r2SCAN meta-GGA run on In2Al5P6As in R3m, -0.75% biaxial strain in the (11-20) plane finished: electron band mass = 0.35 m_e
HSE06 hybrid DFT run on C4TaV2W in #12, on the lattice of ZrWV2C4 finished: N(E) within ~0.2 eV of E_F = 0.313 states/eV per atom
DFT-LDA run on Ge3NbO8 in Cmmm finished: N(E) within ~0.4 eV of E_F = 0.142 states/eV per atom
PBEsol+DMFT run on CaCuO2 in #65 finished: largest paramagnetic-state d-shell local moment at long times = 0.775 μ_B, largest instantaneous d-shell moment m_inst = 0.913 μ_B
r2SCAN meta-GGA run on AlAu2Pd3 in #65, -3% biaxial strain in the (001) plane, other dimensions held finished: N(E) within ~0.4 eV of E_F = 0.272 states/eV per atom, E(ε) − E(0) = 33.56 meV per atom, mean in-plane stress (negative in compression) = -12.46 GPa
r²SCAN+rVV10 run on H4O2Pb2SSe in #7 finished: electron band mass = 0.65 m_e
HSE06 hybrid DFT run on AlNdSi2 in #164, +2.4% biaxial strain in the (0001) plane, other dimensions held finished: N(E) within ~0.2 eV of E_F = 0.281 states/eV per atom, spin polarization ratio near the Fermi energy = 9.64 %, largest single-site spin moment (m_max) = 3.061 μ_B, E(ε) − E(0) = 13.79 meV per atom, mean in-plane stress (negative in compression) = 4.318 GPa
HSEsol run on Lu2O2Sb in #139 finished: cell volume per atom = 18.1 Å^3/atom
BEEF-vdW run on CuPdZn4 in #12 finished: calculated band-gap energy = 0.00 eV
PET-OMAD-S (machine-learned potential) run on ScMoN2 in R-3m finished: modulus of rigidity (Hill average) = 158.2 GPa, E_Hill = 398.4 GPa, C11 = 474.2 GPa, C12 = 143.1 GPa, C13 = 201.4 GPa, C33 = 442.0 GPa
r2SCAN meta-GGA run on MoNbS8TaZr in #25 (remark: doubtful: it includes the strain energy of another functional's geometry) finished: ΔE_f = -1.21 eV/atom
HSE06+D3 run on Hf2Pt2S3Se5 in #156, +2% uniaxial strain along [1-100] finished: calculated band-gap energy = 0.78 eV
DFT (PBEsol) run on Cd2Hg2S3Se in #6, -0.75% biaxial strain in the (010) plane finished: E(ε) − E(0) = 0.791 meV per atom, mean in-plane stress (negative in compression) = -0.603 GPa
HSE06 hybrid DFT run on AgO6OsTa in #149, +2% biaxial strain in the (0001) plane, other dimensions held finished: N(E) within ~0.2 eV of E_F = 0.071 states/eV per atom, spin polarization ratio near the Fermi energy = 100 %, largest single-site spin moment (m_max) = 1.685 μ_B
r2SCAN meta-GGA run on Al2C3W5 in #166 finished: cell volume per atom = 12.7 Å^3/atom
PBEsol+DMFT run on O5RuW in #15 finished: largest paramagnetic-state d-shell local moment at long times = 0.116 μ_B, largest instantaneous d-shell moment m_inst = 1.342 μ_B, quasiparticle mass enhancement = 1.111